{"formula": "bare amorphous InGaZnO4", "case": "surface Ga atom (bonded to 4 O, and to N of the adsorbate; 2.0 Å below the adsorbate-free surface's top heavy atom) beside intact adsorbed In(NMe2)3, coverage 0.86 per nm²", "xc": "HSE06 ΔSCF on r2SCAN+rVV10 geometries", "remark": "its lab check passed, but had no case like this; one small patch, and a learned potential made the glass", "core-level Ga 2p3/2 binding-energy shift (relative to the substrate's own line) [eV]": 0.17}
{"formula": "gaseous IrCp(NH3)⁺", "case": "doublet, cation of: ammine(cyclopentadienyl)iridium", "xc": "ωB97X-D3(BJ)", "zero-point energy [eV]": 3.362}
{"formula": "corundum (aluminum oxide)", "case": "Ru substitutional on Al, total magnetic moment 3 μB for q = +2 and 2 μB for q = +1", "xc": "HSE", "transition level above valence band (+2/+1) [eV]": 1.41, "transition level below conduction band (+2/+1) [eV]": 6.70}
{"formula": "MgCu2-type Al₂Lu", "case": "crystal structure from r2SCAN", "xc": "GGA-PBEsol", "mean Fermi velocity [×10⁵ m/s]": 4.99}
{"formula": "gas-phase reaction GeEt4 → GeHEt3 + C2H4", "xc": "r2SCAN-D4//PBE0-D3(BJ)", "remark": "not checked against measurements", "reaction enthalpy at 298 K [kJ/mol]": 119.9}
{"formula": "(11-20) 180° domain wall in wurtzite CdSe", "case": "armchair-oriented inversion boundary", "xc": "r2SCAN+rVV10", "remark": "not checked against measurements", "wall energy [mJ/m²]": 125.9, "barrier for the whole wall to move one step [mJ/m²]": 93.1, "field that removes the barrier for the whole wall to move at 0 K [MV/cm]": 19, "change in polarization across the wall [μC/cm²]": 98.0}
{"formula": "TaBr3 adsorbed on Al-terminated Al3Ta(110)", "xc": "RPBE//rev-vdW-DF2", "remark": "the same calculation in rev-vdW-DF2 missed its lab check", "adsorption energy (negative if bound) [eV]": -2.92, "formation energy (against Ta(s), HBr(g) and H2(g)) [eV]": -3.17}
{"formula": "gas-phase dissociation SnCl4(NMe3) → SnCl4 + NMe3", "xc": "r2SCAN-D4//ωB97X-D3(BJ)", "remark": "not checked against measurements", "bond dissociation energy at 0 K [eV]": 0.80}
{"formula": "polar orthorhombic (Pca21) HfO2 with Er on 6.25% of the cation sites and compensating vacancies on 1.56% of the O sites", "case": "(111) film at 0% biaxial strain, one quasi-random Hf30Er2O63 cell", "xc": "DFT-LDA", "remark": "not checked against measurements", "mean static permittivity (at fixed strain)": 21.1, "static permittivity normal to the film (at fixed strain)": 21.0, "mean optical permittivity": 5.09, "static permittivity along the long axis a (at fixed strain)": 18.8, "static permittivity along b (at fixed strain)": 22.9, "static permittivity along the polar axis c (at fixed strain)": 21.7}
{"formula": "metathesis reaction MoF₆ + AlCl₃ → MoClF₅ + AlCl₂F in the gas phase", "xc": "CCSD(T)//ωB97X-D3(BJ)", "remark": "not checked against measurements", "reaction enthalpy at 298 K [kJ/mol]": -1.1}
{"formula": "splitting of CH₂C(CH)O* into co-products CH₂CO* and CH* on the (111) face of nickel", "xc": "harmonic transition-state theory on optB88-vdW//rev-vdW-DF2", "remark": "the same calculation in rev-vdW-DF2 missed its lab check on barriers", "log10 of the forward rate constant in s⁻¹ (200 °C)": 7.9, "log10 of the forward rate constant in s⁻¹ (300 °C)": 8.9, "log10 of the forward rate constant in s⁻¹ (400 °C)": 9.6, "log10 of the backward rate constant in s⁻¹ (300 °C, per site at unit coverages)": 6.5}
{"formula": "Si–N bond cleavage in the silicon nitride cluster model SiF₃-NHSiH₃ by F⁻ with NH₄⁺ in aqueous solution", "case": "3 additional explicit water molecules, 1 M preassociated etchant, associative pathway", "xc": "DLPNO-CCSD(T)/CBS//B3LYP-D4 plus ωB97M-V/SMD solvation", "remark": "this method missed its lab check; ωB97M-V's Si-N barriers are far below those from measured etch rates", "Gibbs energy barrier at 25 °C (largest rise from the reactants or any minimum reached first) [kJ/mol]": 43.3, "log10 of the Eyring rate per bond in s⁻¹ (25 °C, 1 mol/L of preassociated etchant)": 5.2}
{"formula": "amorphous SiO₂ with 4.1 OH per 100 Å² of surface", "case": "reaction [C7H17NO2Si]H* + Hf(NMe2)4 → [C7H17NO2Si]Hf(NMe2)3* + HNMe2 (Hf(NMe2)4 = tetrakis(dimethylamido)hafnium) at a full inhibitor layer of (3-aminopropyl)triethoxysilane (bound by APTES + H* → SiC7H18NO2* + C2H6O; 1.4 per nm²), 1.45 nm² supercell, gas pressure 10 Pa", "xc": "transition-state theory on optB88-vdW//r2SCAN+rVV10", "remark": "not checked against measurements; a higher saddle may lie on the way; one patch of a glass that a learned potential made; the slab has a lower form; with estimated vibrations", "log10 of the rate constant of the reaction from the adsorbed state in s⁻¹ (250 °C)": 9.1}
{"formula": "atomic O adsorbed on TiN(111), with a full layer of O in the places of the next N, and H on one O in three", "case": "adsorbate surface density 1.08 × 10¹⁸ m⁻²", "xc": "RPBE", "remark": "an idealized termination; a bond of the surface opens", "shortest bond from adsorbate O to surface Ti [Å]": 1.83}
{"formula": "gaseous SiMe2F⁺", "case": "singlet, cation of: fluorodimethylsilicon", "xc": "ωB97X-D3(BJ)", "zero-point energy [eV]": 2.075}
{"formula": "cubic ruthenium metal", "sg": "Fm-3m, no. 225", "case": "Zn substituting for Ru at an intrinsic stacking fault (ISF) on (111), with respect to the same site in the bulk", "xc": "PBEsol on rescaled r2SCAN geometries (VASP)", "remark": "not checked against measurements; the reference site may not be converged", "site energy (1.1 Å from the fault's middle, in hexagonal stacking) [eV]": 0.366, "site energy (3.2 Å from the fault's middle, in cubic stacking) [eV]": 0.078, "site energy (5.4 Å from the fault's middle, in cubic stacking) [eV]": -0.084}